Computed values

Compound & Symmetry & Case & Theory & Result \\
\hline
SrAl₆ & P4/mmm, #123 & constrained to the SrGa₆ lattice & HSE06 & density of states within about 0.2 eV of the Fermi level 0.249 states/eV per atom \\
Sr₃Pd₃Ga₂Sn & Imm2, #44 & - & PBEsol & volume 22.2 Å³/atom \\
AlB₅N₆ & P3m1, #156 & at 6 GPa & PBE0@PBE & calculated smallest direct gap 6.774 eV \\
Ni2AuAgSn4 & P2/m & - & BEEF-vdW & formation energy -0.13 eV/atom \\